aqueous-phase [Sr(OH)2(H2O)6], distorted square antiprismatic, singlet | ωB97M-V/SMD//B3LYP-D4 with no outer waters | intrinsic atomic orbital (IAO) charge of the Sr atom: 1.79 e | average net charge per water ligand from IAO population analysis: -0.03 e | average intrinsic atomic orbital (IAO) charge per OH ligand: -0.81 e | max q_IAO(H): 0.422 e
Sr(H3SiO4)(H2O)6⁺ (aq), distorted dodecahedral, singlet, ligand bound by 1 O and 1 OH, protonated at O ×2 and coordinated O; ligand, in any protonation state: silicate | ωB97M-V/SMD//B3LYP-D4 with no outer waters | intrinsic atomic orbital (IAO) charge of the Sr atom: 1.80 e | IAO fragment charge of the H3SiO4 ligand: -0.87 e | average net charge per water ligand from IAO population analysis: 0.01 e | max q_IAO(H): 0.425 e